Simulation summary

SnCdPbS3 (space group P3m1, trigonal), -1.5% biaxial strain in the (0001) plane
functional: HISS
lowest optical phonon at the zone centre (negative if imaginary): 18.70 cm⁻¹

In2Pb3O5Se (space group P4/mmm, tetragonal)
functional: SevenNet-0 (machine-learned potential)
lowest optical phonon at the zone centre (negative if imaginary): -155.6 cm⁻¹

Nb2ZrYGe2 (space group P4mm, tetragonal)
functional: PET-MAD-S 1.6 (machine-learned potential)
lowest optical phonon at the zone centre (negative if imaginary): 114.9 cm⁻¹

Sr4SiGeO8 (space group F222, orthorhombic), +0.75% shear strain between [100] and [001]
functional: HSE06
lowest optical phonon at the zone centre (negative if imaginary): 72.73 cm⁻¹

Zn4AgIr2 (space group Cmmm, orthorhombic)
functional: PBEsol
lowest optical phonon at the zone centre (negative if imaginary): 62.49 cm⁻¹
electron-phonon coupling constant λ: 0.167
electrons' mean free path at 300 K: 24.15 nm

HfSn2SiO8 (space group Cmmm, orthorhombic)
functional: PBEsol
lowest optical phonon at the zone centre (negative if imaginary): 64.25 cm⁻¹
mean electronic relative permittivity: 4.474
mean lattice thermal conductivity at 300 K: 10.45 W/(m K)
mean lattice thermal conductivity at 300 K with a single isotope of each element: 10.58 W/(m K)
long-wavelength refractive index (mean over directions): 2.115

Nb5Ti (space group Cmmm, orthorhombic), at 5 GPa
functional: SevenNet-l3i5 (machine-learned potential)
lowest optical phonon at the zone centre (negative if imaginary): 89.20 cm⁻¹

Cu2SiO4 (space group I-42d, tetragonal), +1.6% biaxial strain in the (001) plane, other dimensions held
functional: PBEsol
remark: doubtful
lowest optical phonon at the zone centre (negative if imaginary): 93.31 cm⁻¹

MnCuYGe2 (space group I-4m2, tetragonal)
functional: HSE06
remark: doubtful
lowest optical phonon at the zone centre (negative if imaginary): 91.77 cm⁻¹

BaCu2B2 (space group I4/mmm)
functional: MACE-MPA-0 (machine-learned potential)
lowest optical phonon at the zone centre (negative if imaginary): 71.42 cm⁻¹

RbIO3 (space group R3m, rhombohedral)
functional: HSE06
lowest optical phonon at the zone centre (negative if imaginary): 69.53 cm⁻¹

In2GaZr (space group I4/mmm, tetragonal)
functional: HSE06
lowest optical phonon at the zone centre (negative if imaginary): 88.27 cm⁻¹

Si3Se4 (space group Pbam), +0.8% uniaxial strain along [010]
functional: PBEsol
remark: doubtful: it relaxed to a cell whose proportions differ from the given one's by over 8%
lowest optical phonon at the zone centre (negative if imaginary): 44.44 cm⁻¹

MgScZnPt (space group P4mm)
functional: PBEsol
lowest optical phonon at the zone centre (negative if imaginary): 96.96 cm⁻¹

niggliite (SnPt), +1.6% biaxial strain in the (11-20) plane, other dimensions held
functional: WC
lowest optical phonon at the zone centre (negative if imaginary): 66.61 cm⁻¹

MgCdZn2S4 (space group P-42m), +2% biaxial strain in the (001) plane
functional: PET-OMAD-S (machine-learned potential)
lowest optical phonon at the zone centre (negative if imaginary): 68.41 cm⁻¹

RbKH2F4 (space group I422, tetragonal)
functional: LDA
lowest optical phonon at the zone centre (negative if imaginary): 83.27 cm⁻¹
mean electronic relative permittivity: 2.059
long-wavelength refractive index (mean over directions): 1.435
birefringence (extraordinary less ordinary index): -0.016

ZnBeSi2As4 (space group I-42m, tetragonal)
functional: r²SCAN
lowest optical phonon at the zone centre (negative if imaginary): 100.5 cm⁻¹
mean lattice thermal conductivity at 300 K: 40.14 W/(m K)
lattice thermal conductivity across the c axis at 300 K: 42.15 W/(m K)
lattice thermal conductivity along the c axis at 300 K: 36.10 W/(m K)
mean lattice thermal conductivity at 300 K with a single isotope of each element: 42.38 W/(m K)

LiScO2 (space group P63/mmc, hexagonal)
functional: r²SCAN
lowest optical phonon at the zone centre (negative if imaginary): -131.5 cm⁻¹
mean electronic relative permittivity: 3.454
long-wavelength refractive index (mean over directions): 1.859
birefringence (extraordinary less ordinary index): -0.272

Ge3SeTe2 (space group P3m1, trigonal), +1.2% biaxial strain in the (0001) plane
functional: HSE06
lowest optical phonon at the zone centre (negative if imaginary): 52.48 cm⁻¹

WNbGeC3 (space group P3m1, trigonal)
functional: HSE06
lowest optical phonon at the zone centre (negative if imaginary): 89.67 cm⁻¹

K3NaN4I2 (space group Cm)
functional: PET-MAD-S 1.6 (machine-learned potential)
lowest optical phonon at the zone centre (negative if imaginary): 35.49 cm⁻¹

TaV2SiC4 (space group P3m1), at 4.5 GPa
functional: HSE06
lowest optical phonon at the zone centre (negative if imaginary): 88.12 cm⁻¹

hexagonal GaN, +2.25% shear strain between [1-100] and [11-20]
functional: PBEsol+D4
lowest optical phonon at the zone centre (negative if imaginary): 134.7 cm⁻¹

SnGe4 (space group Imma)
functional: GFN1-xTB (tight binding)
lowest optical phonon at the zone centre (negative if imaginary): 33.82 cm⁻¹

ZnPb4Se2Te3 (space group R3m, rhombohedral), on the lattice of Pb4CdSe2Te3
functional: PBEsol
lowest optical phonon at the zone centre (negative if imaginary): -29.00 cm⁻¹

AlZnCuTi (space group Pmmm, orthorhombic)
functional: r²SCAN
lowest optical phonon at the zone centre (negative if imaginary): 138.6 cm⁻¹

CsCl-type FeSi, +2% biaxial strain in the (110) plane, other dimensions held
functional: LDA
lowest optical phonon at the zone centre (negative if imaginary): 273.8 cm⁻¹

Sr2CdAsSb (space group Cmc21), +1% biaxial strain in the (010) plane
functional: PBEsol
lowest optical phonon at the zone centre (negative if imaginary): 49.30 cm⁻¹

Cd3ZnSTe3 (space group R3m), -3% biaxial strain in the (11-20) plane
functional: r²SCAN
lowest optical phonon at the zone centre (negative if imaginary): 22.30 cm⁻¹

PtAu3 (space group Pm-3m), on the lattice of PtPd3
functional: HSE12s
lowest optical phonon at the zone centre (negative if imaginary): 130.5 cm⁻¹

Co2EuGe2 (space group I4/mmm, tetragonal)
functional: PBEsol
lowest optical phonon at the zone centre (negative if imaginary): 123.2 cm⁻¹